DFT results

(10-11) Ta5Ni8 surface [R-3m, rhombohedral], 8.1-Å-thick slab; vdW-DF3-opt2; WF: 4.76 eV
VRh3 [Pm-3m], (111) surface, 6.5 Å film; HSE06; WF: 5.14 eV
(11-20) BaSc2S3 surface [P-3m1, trigonal], 9.5-Å-thick slab; PBEsol; WF: 2.35 eV
SrLa4Pt4 [I4/m], (100) surface, 19.1 Å film; r2SCAN+D3(BJ); WF: 2.92 eV
(1 1 0) NbW5Mo4 surface [P4/mmm, tetragonal], 4.5-Å-thick slab; PBEsol; WF: 4.60 eV
Heusler ScPd2Sn [Fm-3m], (110) surface, 4.6 Å film; optB88-vdW; WF: 3.96 eV
(10-10) Mg3Pt2PdGa3 surface [P-62m, hexagonal], 6.0-Å-thick slab; HSE06 (remark: doubtful); WF: 3.85 eV
CaRh2GaGe [P4/nmm], (100) surface, 4.1 Å film; PBEsol; WF: 3.51 eV
(0 0 1) orthorhombic nickel monosilicide surface [Pnma, orthorhombic], 13.8-Å-thick slab; r2SCAN; WF: 4.53 eV; vs experiment: NiSi (Pnma): work function = 4.82 eV
Pt2Pd2Sn, (100) slab, approximately 9 Å in thickness, {100}-oriented in the parent tetragonal frame, copper in place of the outermost palladium; HSE06; WF: 4.77 eV
(10-10) TiCu2 surface [P6/mmm, hexagonal], 10.9-Å-thick slab; HSE06; WF: 4.74 eV
(1 0 0) Mg2B surface [C2/m, monoclinic], 10.8-Å-thick slab; r2SCAN+rVV10; WF: 3.61 eV
Fe7Ni2, (0001) slab, thickness ≈ 7 Å, indexed as {111} in the underlying cubic cell, Mn substituted for the outermost Fe; PBEsol+SOC; WF: 3.77 eV
(11-20) VWTaC3 surface [P3m1, trigonal], 4.6-Å-thick slab; HSE06; WF: 4.43 eV
(1 0 0) TaSn2 surface [Fddd, orthorhombic], 5.6-Å-thick slab; HSE06; WF: 4.57 eV
(1 1 0) Nb5Pd4As4 surface [I4/m, tetragonal], 22.2-Å-thick slab; vdW-DF2; WF: 4.62 eV
(1 1 0) Ru2Co2CuAl5 surface [P4/mmm, tetragonal], 4.2-Å-thick slab; PBEsol; WF: 4.81 eV
CuAl4 [R-3m], (11-20) surface, 11.2 Å film; HSE06; WF: 4.22 eV
(1 1 0) BaLa3 surface [P4/mmm, tetragonal], 5.2-Å-thick slab; vdW-DF-cx; WF: 1.33 eV
(11-20) Nb4Rh surface [R-3m, rhombohedral], 9.1-Å-thick slab; r2SCAN-L; WF: 4.31 eV
(0 0 1) Ca4YSe5 surface [I4/mmm, tetragonal], 14.6-Å-thick slab; HISS; WF: 2.16 eV
(1 0 1) PtAl4Ge surface [P4/mmm, tetragonal], 6.9-Å-thick slab; BLYP; WF: 3.28 eV
Mg6In2N [Fm-3m], (111) surface, 5.1 Å film; r2SCAN+D3(BJ)-ATM+SOC (remark: doubtful); WF: 3.99 eV
(1 1 1) Ti3Te surface [Pm-3m, cubic], 9.4-Å-thick slab; r2SCAN+SOC; WF: 3.84 eV
Mg3RhPt2 [P-3m1], (10-10) surface, 11.4 Å film; PBEsol; WF: 4.14 eV
Hf3VS4Se4 [Pm, monoclinic], two-dimensional structure, 1 ML; BEEF-vdW; WF: 5.99 eV
(11-20) CsCO3 surface [R-3c, rhombohedral], 8.9-Å-thick slab; PBEsol; WF: 6.21 eV
Y6In2N [Fm-3m], (111) surface, 16.6 Å film; PBEsol; WF: 3.59 eV
(1 0 0) HfTi2Ga2 surface [P4/mbm, tetragonal], 3.6-Å-thick slab; PBEsol; WF: 4.16 eV
CeRh2Ge2 [I4/mmm], (100) surface, 4.1 Å film; LDA+SOC; WF: 4.24 eV
Ni5GeS2 [I4/mmm, tetragonal], two-dimensional structure, 2-layer-thick film; rVV10; WF: 5.26 eV
TiAl2 [Pmmn], (100) surface, 7.7 Å film; PBEsol; WF: 3.82 eV